Sr3NbFe2S9 in P-3m1 was studied in OFR2, where its density of states within about 0.4 eV of the Fermi level equals 0.520 states/eV per atom, its spin polarisation near the Fermi level equals -34.56 % and its largest spin moment on one atom equals 2.787 μB.
Within AK13, Sb4Ta2O11 in #2 (-1.5% biaxial strain parallel to (001)) (remark: doubtful) is found to have an electron effective mass of 1.43 m_e.
NiRhAl4 in #156 was studied in PBEsol+SOC (remark: doubtful), where its density of states within about 0.2 eV of the Fermi level equals 0.436 states/eV per atom.
Within PBE0, InAlWO6 in P-31c is found to have a calculated band gap of 4.78 eV.
Ir3RuS8 in #148 was studied in SevenNet-0 (machine-learned potential), where its formation energy equals -0.41 eV/atom.
MnFeCo2Pd6 in #11 (constrained to the MnFeCo2Ni6 lattice) was studied in HSE06, where its density of states within about 0.4 eV of the Fermi level equals 0.284 states/eV per atom, its spin polarisation near the Fermi level equals -43.80 % and its largest spin moment on one atom equals 3.921 μB.
BaSrRu2O6 in #194 (at p = 2 GPa) was studied in r2SCAN, where its lattice constant a equals 5.648 Å, its lattice constant c equals 9.346 Å, its density equals 6.728 g/cm³, its mean distance to the nearest neighbour equals 2.147 Å, its shortest distance from O to its first shell of neighbours equals 1.969 Å and its longest distance from O to its first shell of neighbours equals 1.992 Å.
Within HSEsol, V2FeIr9 in #123 (remark: not the ground state) is found to have a magnetic moment of 0.36 μB/atom.
Na3Ag3Zn2NiO6 in #157 was studied in vdW-DF2 (remark: doubtful: the average over energy may be far from the value at the Fermi level itself, and can even change the other way), where its density of states within about 0.4 eV of the Fermi level equals 0.340 states/eV per atom.
RbYIn2I6 in #146 was studied in DD-r2SCANH, where its calculated band gap equals 4.09 eV.
Within PET-MAD-S 1.6 (machine-learned potential), ZrTa2Ti3Sn3 in Amm2 (remark: without LO-TO splitting) is found to have a highest zone-center phonon of 307 cm-1.
C2N2S in Cmce (on the lattice of C2N2Se) was studied in r2SCAN+D3(BJ), where its electron effective mass equals 1.47 m_e.
Within r2SCAN+D3(BJ), TiPtO4 in #10 is found to have an onset of strong absorption (10 per μm) of 2.302 eV, a reflectance at 589 nm of 30.26 %, a refractive index at 589 nm of 3.433, an extinction coefficient at 589 nm of 0.201, a refractive index at 193 nm of 2.298 and an extinction coefficient at 193 nm of 1.562.
Within rev-vdW-DF2, InSH in #6 (+2% uniaxial deformation along [001]) is found to have an electron effective mass of 0.30 m_e.
Within MACE-MPA-0 (machine-learned potential), Fe6SnSi in P4/mmm is found to have a volume of 12.4 Å³/atom.
Mn14VCo in #123 was studied in r2SCAN, where its density of states within about 0.4 eV of the Fermi level equals 1.317 states/eV per atom.